DFT results

BaYCo2O5 (space group P4/mmm), nonmagnetic calculation
functional: DFT-r2SCAN
theoretical E_g: 0.00 eV

Sr2HfSnSe6 (space group P4mm)
functional: DFT-PBEsol
formation energy: -1.08 eV atom⁻¹

Ba2CoOsO6 (space group I4/mmm)
functional: DFT-PBEsol
remark: not the ground state
unit-cell edge length a: 5.637 angstrom
cell length c: 7.947 angstrom
crystal density: 8.152 g/cm^3
mean nearest-neighbour distance: 2.119 angstrom

Li3CrH6 (space group C2/m)
functional: PBEsol+DMFT
largest screened d-shell local moment in the paramagnetic phase: 3.244 μ_B
instantaneous d-shell moment (maximum over sites): 3.426 μ_B

HfO2 (hafnium oxide) (space group P4_2/nmc), under uniaxial strain of +0.8% in the [110] direction
functional: DFT-PBEsol
theoretical E_g: 4.54 eV
measured: unstrained HfO2 (phase not stated): band gap = 5.6 eV

TaNb11 (space group Immm), +1% (010) biaxial strain, out-of-plane dimension fixed
functional: DFT-r2SCAN
density of electronic states g(E) within roughly 0.4 eV on either side of the Fermi level: 1.413 states/eV per atom
elastic strain energy: 3.655 meV per atom
average in-plane stress (tensile positive): 3.639 GPa

UIrSi (space group Pnma)
functional: DFT-PBEsol
density of electronic states g(E) within roughly 0.4 eV on either side of the Fermi level: 1.712 states/eV per atom
spin polarization near the Fermi level: 41.94 %
largest atomic spin magnetic moment: 0.962 μ_B

Ta2Ni2AlIn (space group P-4m2)
functional: DFT (LDA)
incompressibility: 179 GPa

Sr3MnFeO7 (space group I4mm)
functional: DFT-HSE06
net spin moment: 0.58 μB/atom

Sb4N6Se (space group Pnnm), at 2 GPa
functional: r2SCAN+D4
V/N: 15.1 Å^3/atom

WTiSSe3 (space group C2/m), at 1.5 GPa
functional: r2SCAN+D3(BJ)
V/N: 20.0 Å^3/atom

Ti3Ni5Al2 (space group P4/mmm)
functional: DFT-r2SCAN
formation energy: -0.49 eV atom⁻¹